Computed values

| compound | space group | functional | remark | result |
|---|---|---|---|---|
| AlN | F-43m | GGA-PBEsol | - | highest Γ-point phonon frequency of the simulation cell 702.5 cm-1 |
| NiAlIn | F-43m, no. 216 | MACE-MPA-0 (machine-learned potential) | - | highest Γ-point phonon frequency of the simulation cell 224.2 cm-1; mixing energy relative to NiIn2 and NiAl2 in the Fm-3m structure 75.18 meV/atom |
| Ba3SrCa2F6 | C2/m, no. 12 | r²SCAN | - | highest Γ-point phonon frequency of the simulation cell 301.3 cm-1; mixing energy relative to BaCaF2 and BaSrF2 in the R-3m structure 1.956 meV/atom |
| IrSn | Cmcm, no. 63 | PET-OMat-S (machine-learned potential) | - | highest Γ-point phonon frequency of the simulation cell 194.6 cm-1 |
| GaP | P42/mnm | DFT-LDA | - | highest Γ-point phonon frequency of the simulation cell 412.2 cm-1 |
| BaSrPb4Te6 | C2/m, no. 12 | HSE | - | highest Γ-point phonon frequency of the simulation cell 142.2 cm-1; mixing energy relative to SrPb2Te3 and BaPb2Te3 in the Immm structure -0.391 meV/atom |
| ZrTi3 | Pm-3m | PET-OMAD-S (machine-learned potential) | - | highest Γ-point phonon frequency of the simulation cell 184.3 cm-1; ΔH_mix from the Fm-3m end members Zr and Ti 28.58 meV/atom |
| FeO | Cmcm, no. 63 | MACE-MPA-0 (machine-learned potential) | doubtful | highest Γ-point phonon frequency of the simulation cell 410.1 cm-1 |
| Sr5Ca3Ru2N8 | P1 | r²SCAN | - | highest Γ-point phonon frequency of the simulation cell 707.2 cm-1 |
| AgAlGeSeS3 | P1, no. 1 | r²SCAN | - | highest Γ-point phonon frequency of the simulation cell 440.9 cm-1; mixing energy relative to AgAlGeSe4 and AgAlGeS4 in the I-4 structure 2.913 meV/atom |
| NaAg2BiBrCl5 | P1, no. 1 | r²SCAN | - | highest Γ-point phonon frequency of the simulation cell 243.1 cm-1; mixing energy relative to NaAg2BiBr6 and NaAg2BiCl6 in the R3 structure 1.939 meV/atom |
| MgCd4ZnO6 | Pm, no. 6 | HSE | - | highest Γ-point phonon frequency of the simulation cell 623.1 cm-1; mixing energy relative to Mg5ZnO6 and Cd5ZnO6 in the P-4m2 structure 8.300 meV/atom |
| AlSF | P3m1, no. 156 | rVV10 | - | highest Γ-point phonon frequency of the simulation cell 778.2 cm-1 |
| Sn2O3 | P2_1/c, no. 14 | GGA-PBEsol | - | highest Γ-point phonon frequency of the simulation cell 627.6 cm-1 |
| Ba4Pd4TeSe3 | Imm2, no. 44 | GGA-PBEsol | - | highest Γ-point phonon frequency of the simulation cell 181.5 cm-1; mixing energy relative to BaPdTe and BaPdSe in the P63/mmc structure 7.623 meV/atom |
| Cs2ThI4Br2 | C2/m, no. 12 | PET-OMat-S (machine-learned potential) | - | highest Γ-point phonon frequency of the simulation cell 184.3 cm-1; mixing energy relative to Cs2ThI6 and Cs2ThBr6 in the P-3m1 structure -1.016 meV/atom |